Simulation summary

rutile RuO₂, (001) biaxial strain, ε_∥ = -2.25%, ε_⊥ = 0 by PBEsol → frequency of the lowest Γ-point optical mode (negative values denote imaginary frequencies) 148.6 1/cm